Compound & Symmetry & Case & Method & Result \\
\hline
BaAu3Bi3 & P63/m & (0001) surface, 7.2 Å film & DFT (PBEsol) & surface energy per unit area 0.45 J/m^2 \\
antifluorite dimagnesium carbide(111) surface & - & film thickness 18.8 Å & HSE06 hybrid DFT & calculated VBM–CBM gap 1.51 eV \\
IrBiO4 & P21/c & - & DFT (PBEsol) & lowest optical phonon frequency at Γ (imaginary shown as negative) 56.74 1/cm \\
Nb$_{2}$Ru$_{6}$B & Fm-3m & Ta$_{\mathrm{Nb}}$, 1/8 substitution & DFT (PBEsol) & substitutional energy -0.20 eV \\